When Au3In4 (space group C2/m, No. 12) is calculated with DFT (LDA) (remark: doubtful: it includes the strain energy of another functional's geometry), the E_f is -0.20 eV/atom. When Ca4AsS2Cl (space group I4/mmm, No. 139) is calculated with DFT (r2SCAN), the E_f is -2.18 eV/atom. When Au5Al3 (space group Cmmm, No. 65) is calculated with DFT (r2SCAN), the E_f is -0.25 eV/atom. When Fe4Ni2ZnGa (space group P-4m2, No. 115) is calculated with MS-B86bl (remark: doubtful: it includes the strain energy of another functional's geometry), the E_f is -0.15 eV/atom.